Compound; Symmetry; System; Functional; Remark; Quadrupole coupling eQVzz/h of ²⁷Al [MHz]; Net spin on the atom (in its Voronoi cell) [electrons]
2H-AlN; -; point defect Mn_Al, charge -1, spin 5/2, about C3v symmetry, nucleus: Al with 4 N at 1.84 to 1.91 Å, 3.08 Å from the atom with the most spin, mean of 3 alike; DD-PBE0 on HSE06 geometries; -; -4.34; 0.008
α-Al2O3; R-3c; interstitial Rh, charge +1, spin 1, about S6 symmetry, nucleus: Al with 6 O at 1.82 to 2.09 Å and 1 Rh at 2.24 Å, 2.24 Å from the atom with the most spin, mean of 2 alike; PBEsol on HSE06 geometries; -; -6.22; -0.008
β-Ga₂O₃; C2/m, #12; (Al_Ga–Fe_Ga) defect complex, charge +1, spin 2, on the Ga site with 6 O at a mean 2.00 Å and the Ga site with 6 O at a mean 2.00 Å, about C1 symmetry, nucleus: Al with 6 O at 1.87 to 1.99 Å, part of the defect, 3.07 Å from the atom with the most spin; PBEsol on HSE06 geometries; the ground state is unsure; 5.04; 0.004
HfZrO4; Pc; Al on Zr's site next to Ti on Hf's site, polar orthorhombic phase, Hf and Zr in alternate (001) planes, charge -2, spin 1/2, about C1 symmetry, nucleus: Al with 6 O at 1.91 to 2.12 Å, part of the defect, 4.11 Å from the atom with the most spin; r2SCAN on HSE06 geometries; -; -4.08; 0.000